Computed values

Q: What does r²SCAN give for O interstitial in amorphous In-Ga-O (In:Ga = 2:1) (charge 0, as a peroxide ion, with O bonded to Ga at 2.14 Å, In at 2.24 Å, In at 2.44 Å, and O bonded to Ga at 2.05 Å, In at 2.23 Å, In at 2.40 Å, In at 2.63 Å) (remark: a learned potential made the glass)?
A: The O-O bond length is 1.501 Å, the highest harmonic wavenumber of the defect's atoms, with the host held is 871 cm-1 and the mean Bader charge of that O is -0.74 e.

Q: What does r²SCAN give for an interstitial O2 molecule in amorphous In-Ga-Zn oxide (In:Ga:Zn = 1:3:6) (charge -1, as a superoxide ion, with O bonded to Zn at 2.11 Å, Zn at 2.13 Å, and O bonded to Zn at 2.36 Å) (remark: a learned potential made the glass)?
A: The O-O bond length is 1.329 Å, the highest harmonic wavenumber of the defect's atoms, with the host held is 1153 cm-1 and the mean Bader charge of that O is -0.40 e.

Task: estimate the r²SCAN result for a hole-induced peroxide defect (self-trapped holes, net charge +2) in amorphous In-Ga-Zn oxide of atomic ratio In:Ga:Zn = 1:4:1 (charge +2, as a peroxide ion, with O bonded to In at 2.16 Å, Ga at 2.17 Å, and O bonded to Ga at 1.88 Å, Zn at 2.14 Å, Ga at 2.31 Å) (remark: a learned potential made the glass).
Answer: O-O bond length 1.495 Å, highest harmonic wavenumber of the defect's atoms, with the host held 864 cm-1 and mean Bader charge of that O -0.71 e

Q: What does r²SCAN give for interstitial molecular O2 in low-density amorphous InGaZnO4 (ρ = 5.53 g/cm³) (charge -2, as a peroxide ion, with O bonded to Ga at 1.93 Å, In at 2.22 Å, and O bonded to Zn at 2.07 Å, In at 2.20 Å) (remark: a learned potential made the glass)?
A: The O-O bond length is 1.478 Å, the highest harmonic wavenumber of the defect's atoms, with the host held is 881 cm-1 and the mean Bader charge of that O is -0.71 e.

Task: estimate the r²SCAN result for oxygen interstitial (O_i) in a-In-Ga-Zn-O with In:Ga:Zn = 5:1:3 (charge 0, as a peroxide ion, with O bonded to Zn at 2.02 Å, Zn at 2.10 Å, In at 2.23 Å, and O bonded to Zn at 2.00 Å, In at 2.31 Å) (remark: a learned potential made the glass).
Answer: O-O bond length 1.479 Å, highest harmonic wavenumber of the defect's atoms, with the host held 864 cm-1 and mean Bader charge of that O -0.71 e

Task: estimate the r²SCAN result for oxygen interstitial (O_i) in a-In-Ga-Zn-O with In:Ga:Zn = 3:1:1 (charge 0, as a peroxide ion, with O bonded to Ga at 2.08 Å, In at 2.11 Å, and O bonded to In at 2.18 Å, In at 2.24 Å, In at 2.43 Å) (remark: a learned potential made the glass).
Answer: O-O bond length 1.460 Å, highest harmonic wavenumber of the defect's atoms, with the host held 924 cm-1 and mean Bader charge of that O -0.70 e

Task: estimate the r²SCAN result for an interstitial O2 molecule in amorphous In-Ga-Zn oxide (In:Ga:Zn = 1:3:2) (charge -1, as a superoxide ion, with O bonded to no metal, and O bonded to Ga at 2.05 Å, Zn at 2.13 Å) (remark: a learned potential made the glass).
Answer: O-O bond length 1.331 Å, highest harmonic wavenumber of the defect's atoms, with the host held 1153 cm-1 and mean Bader charge of that O -0.41 e

Q: What does r²SCAN give for an interstitial O2 molecule in amorphous In-Ga-Zn oxide (In:Ga:Zn = 1:1:2) (charge -1, as a superoxide ion, with O bonded to no metal, and O bonded to Zn at 2.06 Å, Ga at 2.23 Å) (remark: a learned potential made the glass)?
A: The O-O bond length is 1.330 Å, the highest harmonic wavenumber of the defect's atoms, with the host held is 1147 cm-1 and the mean Bader charge of that O is -0.41 e.

Q: What does r²SCAN give for an interstitial O2 molecule in amorphous In-Ga-Zn oxide (In:Ga:Zn = 4:2:3) (charge 0, as a triplet O2 molecule, with O bonded to no metal, and O bonded to In at 2.58 Å) (remark: a learned potential made the glass)?
A: The O-O bond length is 1.215 Å, the highest harmonic wavenumber of the defect's atoms, with the host held is 1484 cm-1 and the mean Bader charge of that O is -0.09 e.

Q: What does r²SCAN give for an interstitial O2 molecule in amorphous In-Ga-Zn oxide (In:Ga:Zn = 3:1:2) (charge -1, as a superoxide ion, with O bonded to Ga at 2.12 Å, In at 2.59 Å, and O bonded to Ga at 2.21 Å) (remark: a learned potential made the glass)?
A: The O-O bond length is 1.319 Å, the highest harmonic wavenumber of the defect's atoms, with the host held is 1192 cm-1 and the mean Bader charge of that O is -0.40 e.

Task: estimate the r²SCAN result for O interstitial in amorphous In-Ga-O (In:Ga = 3:1) (charge 0, as a peroxide ion, with O bonded to In at 2.12 Å, In at 2.24 Å, and O bonded to In at 2.20 Å, In at 2.28 Å) (remark: a learned potential made the glass).
Answer: O-O bond length 1.487 Å, highest harmonic wavenumber of the defect's atoms, with the host held 876 cm-1 and mean Bader charge of that O -0.72 e

Task: estimate the r²SCAN result for O interstitial in amorphous In-Zn-O (In:Zn = 1:3) (charge 0, as a peroxide ion, with O bonded to Zn at 1.95 Å, In at 2.21 Å, and O bonded to Zn at 1.95 Å, Zn at 2.06 Å) (remark: a learned potential made the glass).
Answer: O-O bond length 1.485 Å, highest harmonic wavenumber of the defect's atoms, with the host held 870 cm-1 and mean Bader charge of that O -0.71 e